| crystal | space group | case | theory | remark | result |
|---|---|---|---|---|---|
| Ti₆In₂O | #164 | - | MACE-MPA-0 (machine-learned potential) | doubtful: the cell is unstable against strain in DFT | elastic constant C44 61.08 GPa; Poisson's ratio (Hill average) 0.299; longitudinal speed of sound in a polycrystal 5.779 km/s; transverse speed of sound in a polycrystal 3.092 km/s; elastic Debye temperature 405.0 K |
| Ge7Sb | R3m | - | MACE-MPA-0 (machine-learned potential) | - | highest zone-centre vibration of the computed cell 160.1 cm⁻¹ |
| LiCo2P2 | I4/mmm | on the lattice of MgCo2P2 | r2SCAN | - | mean distance to the nearest neighbour 2.323 Å; mean distance from the Li site to its 16 nearest neighbours 2.891 Å |
| Sr2NH | R3m | - | PET-MAD-S 1.6+D3(BJ) (machine-learned potential) | - | volume 19.5 Å³/atom |
| Zr₂AgAl | #139 | - | r2SCAN | - | density of states within about 0.2 eV of the Fermi level 0.812 states/eV per atom; mean Fermi velocity 4.094 10⁵ m/s; Drude plasma energy (mean over directions) 4.615 eV; Drude plasma energy (in the basal plane) 4.957 eV; Drude plasma energy (along c) 3.841 eV; resistivity times mean free path, ρλ (mean over directions) 11.28 10⁻¹⁶ Ω m² |
| WMoIrAl | #47 | - | r2SCAN+SOC | - | density of states within about 0.2 eV of the Fermi level 0.444 states/eV per atom |
| Mg3ZnSi2O8 | Cm | - | HSE06 | - | lattice constant a 9.405 Å; lattice constant b 2.760 Å; lattice constant c 9.415 Å; density 4.383 g/cm³; mean distance to the nearest neighbour 1.847 Å; β of the conventional cell 90.01 ° |
| RhSc₃S₆ | #148 | - | vdW-DF2 | - | elastic constant C33 101.2 GPa; elastic constant C44 43.79 GPa; highest zone-centre vibration of the computed cell 327.5 cm⁻¹; Poisson's ratio (Hill average) 0.240; longitudinal speed of sound in a polycrystal 5.917 km/s; transverse speed of sound in a polycrystal 3.461 km/s |